Computed values

first transition state in the aqueous cleavage of the Ti-O bond of Ti(OH)3-OSi(OH)3 (a cluster model of a silicate of Ti) by HF, 3 further explicit waters, etchant at 1 mol/L, a path on which the metal first binds the new group; at this point: Ti-F forms and H transfer / B3LYP-D4/C-PCM / Ti–O(leaving group) distance 1.835 Å / magnitude of the imaginary frequency ν‡ 62 cm⁻¹ / Ti-F distance (forming bond) 3.078 Å / angle between the forming bond and the leaving-group bond 80 degrees
aqueous [Zr(C6H6O7)(H2O)5]²⁺, square antiprismatic, singlet, ligand bound by 1 alcohol O and 2 carboxyl O, protonated at carboxyl O ×2; ligand, in any protonation state: citrate / B3LYP-D4/C-PCM with no outer waters / bond length from Zr to the ligand's alcohol O 2.010 Å / bond distance from zirconium to the nearest carboxyl oxygen of the ligand 2.143 Å / maximum Zr–O(carboxyl) bond distance 2.321 Å / shortest Zr–O(water) distance 2.236 Å / maximum Zr–O(water) bond length 2.304 Å
HfO2 in Pca21, vacancy of Hf, charge -1, spin 1/2, about C1 symmetry, nucleus: Hf with 7 O at 2.06 to 2.39 Å, 3.23 Å from the atom with the most spin / HSE06 (remark: the state is in doubt; the electron may be partly the host's own; the isotropic part lacks core polarization) / isotropic component of the ¹⁷⁷Hf hyperfine tensor -5.01 MHz / axial hyperfine constant b of hafnium-177 with A∥ = a + 2b -0.12 MHz
amorphous AlOF, reaction Al* + 3 F* + 3 H2(g) → Al vacancy + AlH3(g) + 3 HF(g) at a top Al atom (originally bonded to 4 F and 2 O), in a rebuilt form of the surface, 1.39 nm² cell / RPBE//r2SCAN+rVV10 (remark: r2SCAN+rVV10 missed its lab check on which materials etch; one site of one small amorphous model) / energy of the overall reaction per atom removed 7.84 eV
benzaldehyde adsorbed on bare W(110), coverage 0.88 × 10¹⁴ cm⁻², molecular state / rev-vdW-DF2 / closest bonding distance of adsorbate O to surface W 1.98 Å
gas-phase dissociative electron attachment e⁻ + SiMe(CF3) → SiMe⁻ + CF3 / CCSD(T)//ωB97X-D3(BJ) (remark: not checked against measurements) / thermochemical threshold at 0 K 2.32 eV
the gas-phase dissociative ionization e⁻ + P(OH) → P + OH⁺ + 2 e⁻ / B2GP-PLYP-D3(BJ)//ωB97X-D3(BJ) (remark: not checked against measurements) / thermochemical threshold at 0 K 16.63 eV
one added water molecule (whole or as two hydroxyls) in amorphous In-Ga-Zn oxide (In:Ga:Zn = 2:1:3), mean over sites beside voids / HSE06 (remark: a learned potential made the glass; not checked against measurements, and a related check on crystals missed) / dissociation energy ΔE<sub>diss</sub> (intact molecule → two hydroxyls) -0.85 eV
hydrogenated amorphous SiCN with 21 atomic percent hydrogen (simulated as Si<sub>46</sub>N<sub>32</sub>C<sub>26</sub>H<sub>28</sub>), reaction Si-C + NH3 → Si-NH2 + H-C of one molecule with one Si-C bond, TS at a single typical site (before reaction: bond length 1.88 Å, Si under attack with 2 N and 2 C neighbors, departing C with 1 H and 3 Si at 109°, 114° and 116° to the bond) / r2SCAN+rVV10 (remark: the glass is a bond-switching model) / imag. freq. (rest of host fixed) 1322 cm⁻¹ / r(Si_attacked–C_leaving) 2.27 Å / Si···N separation of the attacked centre and the guest molecule's N 1.85 Å / distance between the N of the molecule and the transferred H 1.32 Å / distance between the leaving-group carbon and the transferring hydrogen 1.36 Å
chlorine-assisted abstraction HCOOH* + Cl* → HCOO* + HCl* on Mo(110) precovered with 5.3 Cl per nm², in-plane cell area 1.12 nm² / RPBE//rev-vdW-DF2 (remark: the layer rearranges into a higher form than its reference, and a lower one may exist; only an estimate, as no saddle converged) / transition-state energy relative to the separately adsorbed reactants 0.95 eV
rock salt GaN with Ti on 12.5% of the cation sites and compensating vacancies on 4.17% of the cation sites, stress-free, one quasi-random Ga40Ti6N48 cell / HSE06 on r2SCAN+rVV10 geometries (remark: the same calculation in r2SCAN+rVV10 missed its lab check) / E − E<sub>wz</sub> 696.2 meV per formula unit
gaseous PtI⁻, anion of: platinum monoiodide / ωB97M-V//ωB97X-D3(BJ) / multiplicity of the electronic ground state 1
trisilylamine adsorbed on amorphous Al2O3 with 7.2 OH per nm², coverage 0.90 per nm², intact / rev-vdW-DF2//r2SCAN+rVV10 (remark: not checked against measurements; one small patch, and a learned potential made the glass; the surface is metastable, as it has a lower form) / E<sub>slab</sub>+ads − E<sub>slab</sub> − E<sub>ads</sub>,free -0.71 eV
reaction Ru(PhEt)(chd)* → Ru(cyclo[CH2CHCHCHCHCH])(PhEt)* + H* on Ru(0001) precovered with 7.5 O per nm², 1.59 nm² cell, PhEt: ethylbenzene, chd: 1,3-cyclohexadiene / r2SCAN+rVV10//rev-vdW-DF2 (remark: the same calculation in rev-vdW-DF2 missed its lab check on clean surfaces' barriers) / forward activation barrier from the adsorbed reactant 0.57 eV / change in apparent activation energy relative to the clean surface, both measured from the gas phase -0.31 eV
gaseous TaCl4Br⁺, doublet, cation of: bromotetrachlorotantalum / ωB97X-D3(BJ) / q<sub>Hirshfeld</sub>(Ta) 0.65 e / lowest Cl Hirshfeld atomic charge 0.02 e / most positive Hirshfeld charge on a single Cl atom 0.06 e / q<sub>Hirshfeld</sub>(Br) 0.20 e / Hirshfeld spin population on the Ta atom 0.01 / lowest Hirshfeld spin population on a single Cl atom 0.00
α-cristobalite SiO2(101) with 4.9 single silanols per nm², band of the Si-I stretch of I bonded to Si (mixed with the skeletal bend at SiH2 bonded to I and O; one mode per cell) at the reacting site before the step O-SiH2I* + H2O → O-SiH2(OH)* + HI (earlier: SiH2I2 binds at O-H and loses I as HI), 1.6 nm² cell / rev-vdW-DF2 (remark: not checked against measurements; less sure, as it couples to atoms that were held) / infrared intensity per cell for polarization perpendicular to the surface 5.3 km/mol